Computed values

- intermetallic ZrPdAg in I4mm: GGA-PBEsol elastic stiffness coefficient c13 106.5 GPa, elastic stiffness coefficient c33 251.7 GPa, elastic stiffness coefficient c44 63.23 GPa, Poisson's ratio (Voigt–Reuss–Hill average) 0.347